AlHBr2 adsorbed on Al-terminated γ-TiAl(110) was studied in RPBE//rev-vdW-DF2 (remark: the same calculation in rev-vdW-DF2 missed its lab check on binding energies), where its harmonic free energy of adsorption at 10 Pa (200 °C) equals -0.11 eV, its harmonic free energy of adsorption at 10 Pa (300 °C) equals 0.16 eV and its harmonic free energy of adsorption at 10 Pa (400 °C) equals 0.42 eV.
Within r2SCAN+rVV10//rev-vdW-DF2, CH3OH adsorbed on the Mo (321) facet (remark: the same calculation in rev-vdW-DF2 missed its lab check on binding energies) is found to have a harmonic free energy of adsorption at 10 Pa (200 °C) of 0.00 eV, a harmonic free energy of adsorption at 10 Pa (300 °C) of 0.23 eV and a harmonic free energy of adsorption at 10 Pa (400 °C) of 0.47 eV.
Within rev-vdW-DF2, TiCpCl3 adsorbed on Si-terminated C54-TiSi2(111) (remark: this method missed its lab check on binding energies) is found to have a harmonic free energy of adsorption at 10 Pa (200 °C) of 0.71 eV, a harmonic free energy of adsorption at 10 Pa (300 °C) of 0.97 eV and a harmonic free energy of adsorption at 10 Pa (400 °C) of 1.23 eV.
SiCl2 adsorbed on the Ru (0001) facet was studied in optB88-vdW//rev-vdW-DF2 (remark: the same calculation in rev-vdW-DF2 missed its lab check on binding energies), where its harmonic free energy of adsorption at 10 Pa (200 °C) equals -1.96 eV, its harmonic free energy of adsorption at 10 Pa (300 °C) equals -1.71 eV and its harmonic free energy of adsorption at 10 Pa (400 °C) equals -1.45 eV.
Within optB88-vdW//rev-vdW-DF2, CH3 on tetragonal MoSi2(112) with Si termination (remark: the same calculation in rev-vdW-DF2 missed its lab check on binding energies) is found to have a harmonic free energy of adsorption at 10 Pa (200 °C) of -1.58 eV, a harmonic free energy of adsorption at 10 Pa (300 °C) of -1.34 eV and a harmonic free energy of adsorption at 10 Pa (400 °C) of -1.11 eV.
Within r2SCAN+rVV10//rev-vdW-DF2, CH3CH2CHCH2 adsorbed on the Rh (111) facet (remark: the same calculation in rev-vdW-DF2 missed its lab check on binding energies; the slab's lower magnetic state isn't used) is found to have a harmonic free energy of adsorption at 10 Pa (200 °C) of -0.44 eV, a harmonic free energy of adsorption at 10 Pa (300 °C) of -0.17 eV and a harmonic free energy of adsorption at 10 Pa (400 °C) of 0.09 eV.
Within rev-vdW-DF2, CH3I adspecies on the Al termination of RuAl(100) (remark: this method missed its lab check on binding energies) is found to have a harmonic free energy of adsorption at 10 Pa (200 °C) of 0.58 eV, a harmonic free energy of adsorption at 10 Pa (300 °C) of 0.79 eV and a harmonic free energy of adsorption at 10 Pa (400 °C) of 0.99 eV.
Within rev-vdW-DF2, Al(N(CH3)2)2Br on Al-terminated Al3Ti(110) (remark: this method missed its lab check on binding energies) is found to have a harmonic free energy of adsorption at 10 Pa (200 °C) of -1.28 eV, a harmonic free energy of adsorption at 10 Pa (300 °C) of -0.96 eV and a harmonic free energy of adsorption at 10 Pa (400 °C) of -0.64 eV.
Within RPBE//rev-vdW-DF2, H2O adsorbed on Co/Si-terminated CoSi2(110) (remark: the same calculation in rev-vdW-DF2 missed its lab check on binding energies) is found to have a harmonic free energy of adsorption at 10 Pa (200 °C) of 0.86 eV, a harmonic free energy of adsorption at 10 Pa (300 °C) of 1.07 eV and a harmonic free energy of adsorption at 10 Pa (400 °C) of 1.27 eV.
Within r2SCAN+rVV10//rev-vdW-DF2, HiPr-amd adsorbed on Si-terminated NiSi2(111) (HiPr-amd: N,N'-diisopropylacetamidine) (remark: the same calculation in rev-vdW-DF2 missed its lab check on binding energies) is found to have a harmonic free energy of adsorption at 10 Pa (200 °C) of -0.05 eV, a harmonic free energy of adsorption at 10 Pa (300 °C) of 0.26 eV and a harmonic free energy of adsorption at 10 Pa (400 °C) of 0.56 eV.
NO adsorbed on the Cu (111) facet was studied in optB88-vdW//rev-vdW-DF2 (remark: the same calculation in rev-vdW-DF2 missed its lab check on binding energies), where its harmonic free energy of adsorption at 10 Pa (200 °C) equals -0.02 eV, its harmonic free energy of adsorption at 10 Pa (300 °C) equals 0.22 eV and its harmonic free energy of adsorption at 10 Pa (400 °C) equals 0.46 eV.
Within r2SCAN+rVV10//rev-vdW-DF2, iPr-dad adsorbed on Al/Co-terminated CoAl(110) (iPr-dad: 1,4-diisopropyl-1,4-diazabutadiene) (remark: the same calculation in rev-vdW-DF2 missed its lab check on binding energies; the slab's lower magnetic state isn't used) is found to have a harmonic free energy of adsorption at 10 Pa (200 °C) of -2.03 eV, a harmonic free energy of adsorption at 10 Pa (300 °C) of -1.70 eV and a harmonic free energy of adsorption at 10 Pa (400 °C) of -1.38 eV.
Co/Si-terminated CoSi(100) with adsorbed SiH3CH2CHCH2 was studied in r2SCAN+rVV10//rev-vdW-DF2 (remark: the same calculation in rev-vdW-DF2 missed its lab check on binding energies; some starts fell apart, so it may be short-lived; the slab's lower magnetic state isn't used), where its harmonic free energy of adsorption at 10 Pa (200 °C) equals -1.10 eV, its harmonic free energy of adsorption at 10 Pa (300 °C) equals -0.80 eV and its harmonic free energy of adsorption at 10 Pa (400 °C) equals -0.51 eV.
Within rev-vdW-DF2, the ring species cyclo[CH(SiCl3)CHCHCHCH] adsorbed on Si-terminated IrSi(011), axes ordered b < a < c (remark: this method missed its lab check on binding energies) is found to have a harmonic free energy of adsorption at 10 Pa (200 °C) of -0.30 eV, a harmonic free energy of adsorption at 10 Pa (300 °C) of 0.01 eV and a harmonic free energy of adsorption at 10 Pa (400 °C) of 0.32 eV.
Within rev-vdW-DF2, Al(MeCp) adsorbed on Al/Sc-terminated Al3Sc(111) (remark: this method missed its lab check on binding energies) is found to have a harmonic free energy of adsorption at 10 Pa (200 °C) of -0.56 eV, a harmonic free energy of adsorption at 10 Pa (300 °C) of -0.30 eV and a harmonic free energy of adsorption at 10 Pa (400 °C) of -0.05 eV.
Al/Ir-terminated IrAl(110) with adsorbed AlFI2 was studied in RPBE//rev-vdW-DF2 (remark: the same calculation in rev-vdW-DF2 missed its lab check on binding energies; some starts fell apart, so it may be short-lived), where its harmonic free energy of adsorption at 10 Pa (200 °C) equals -0.65 eV, its harmonic free energy of adsorption at 10 Pa (300 °C) equals -0.38 eV and its harmonic free energy of adsorption at 10 Pa (400 °C) equals -0.12 eV.
Within optB88-vdW//rev-vdW-DF2, N/Ti-terminated TiN(100) with adsorbed C2H2 (remark: the same calculation in rev-vdW-DF2 missed its lab check on binding energies) is found to have a harmonic free energy of adsorption at 10 Pa (200 °C) of 0.56 eV, a harmonic free energy of adsorption at 10 Pa (300 °C) of 0.81 eV and a harmonic free energy of adsorption at 10 Pa (400 °C) of 1.06 eV.
Ir(C2H4)2Cp adsorbed on Ir(211) was studied in optB88-vdW//rev-vdW-DF2 (remark: the same calculation in rev-vdW-DF2 missed its lab check on binding energies; some starts fell apart, so it may be short-lived), where its harmonic free energy of adsorption at 10 Pa (200 °C) equals -2.01 eV, its harmonic free energy of adsorption at 10 Pa (300 °C) equals -1.68 eV and its harmonic free energy of adsorption at 10 Pa (400 °C) equals -1.35 eV.
CH3 adsorbed on Ni-terminated δ-Ni2Si(100) (axes b < a < c) was studied in optB88-vdW//rev-vdW-DF2 (remark: the same calculation in rev-vdW-DF2 missed its lab check on binding energies), where its harmonic free energy of adsorption at 10 Pa (200 °C) equals -0.84 eV, its harmonic free energy of adsorption at 10 Pa (300 °C) equals -0.59 eV and its harmonic free energy of adsorption at 10 Pa (400 °C) equals -0.34 eV.
MoF5 adspecies on the Si termination of Mo3Si(110) was studied in optB88-vdW//rev-vdW-DF2 (remark: the same calculation in rev-vdW-DF2 missed its lab check on binding energies; some starts fell apart, so it may be short-lived), where its harmonic free energy of adsorption at 10 Pa (200 °C) equals -1.38 eV, its harmonic free energy of adsorption at 10 Pa (300 °C) equals -1.07 eV and its harmonic free energy of adsorption at 10 Pa (400 °C) equals -0.77 eV.
Within rev-vdW-DF2, C2H2 adsorbed on the Co (0001) facet (remark: this method missed its lab check on binding energies) is found to have a harmonic free energy of adsorption at 10 Pa (200 °C) of -1.71 eV, a harmonic free energy of adsorption at 10 Pa (300 °C) of -1.46 eV and a harmonic free energy of adsorption at 10 Pa (400 °C) of -1.20 eV.
Within rev-vdW-DF2, Si3H8 on tetragonal WSi2(112) with Si termination (remark: this method missed its lab check on binding energies) is found to have a harmonic free energy of adsorption at 10 Pa (200 °C) of 0.68 eV, a harmonic free energy of adsorption at 10 Pa (300 °C) of 0.92 eV and a harmonic free energy of adsorption at 10 Pa (400 °C) of 1.16 eV.
Within rev-vdW-DF2, SiClI3 adsorbed on Si-terminated MnP-type RhSi(011) (axes b < a < c) (remark: this method missed its lab check on binding energies; some starts fell apart, so it may be short-lived) is found to have a harmonic free energy of adsorption at 10 Pa (200 °C) of 0.36 eV, a harmonic free energy of adsorption at 10 Pa (300 °C) of 0.62 eV and a harmonic free energy of adsorption at 10 Pa (400 °C) of 0.88 eV.
HCl adspecies on the Si termination of Mo5Si3(110) was studied in optB88-vdW//rev-vdW-DF2 (remark: the same calculation in rev-vdW-DF2 missed its lab check on binding energies), where its harmonic free energy of adsorption at 10 Pa (200 °C) equals 0.67 eV, its harmonic free energy of adsorption at 10 Pa (300 °C) equals 0.86 eV and its harmonic free energy of adsorption at 10 Pa (400 °C) equals 1.05 eV.